Computed values

formula & space group & theory & elastic tensor component C44 [GPa] & Poisson's ratio (Hill) & longitudinal acoustic velocity (polycrystalline average) [km s⁻¹] & transverse sound velocity vt of the polycrystalline aggregate [km s⁻¹] & θD from the mean sound velocity [K] \\
\hline
Nb6Re & R-3 & PET-OMAD-S (machine-learned potential) & 51.02 & 0.391 & 4.671 & 1.980 & 259.0 \\
tetragonal Ta8Sn intermetallic & I4/mmm, tetragonal & PET-OMat-S (machine-learned potential) & 83.13 & 0.352 & 3.967 & 1.897 & 239.4 \\
Hf5In2Sn & I4/mmm & SevenNet-l3i5 (machine-learned potential) & 34.89 & 0.377 & 3.355 & 1.493 & 179.3 \\
Hf2CSb & P63/mmc & SevenNet-0 (machine-learned potential) & 60.68 & 0.303 & 4.110 & 2.185 & 280.1 \\
tetragonal Ni3PdPt4Pb4 intermetallic & I4mm, tetragonal & PET-OMat-S (machine-learned potential) & 33.36 & 0.398 & 3.119 & 1.285 & 164.4 \\
trigonal RuCu2Al3 intermetallic & P-3m1, trigonal & PET-OMat-S (machine-learned potential) & 37.21 & 0.348 & 5.701 & 2.754 & 388.6 \\
rhombohedral Zn4Cd3S3Te4 & R3m, rhombohedral & Stillinger-Weber (force field) & 24.28 & 0.323 & 4.386 & 2.245 & 251.3 \\
tetragonal Hf2FeZn intermetallic & P4/mmm, tetragonal & PET-OMat-S (machine-learned potential) & 43.04 & 0.342 & 3.879 & 1.903 & 248.1 \\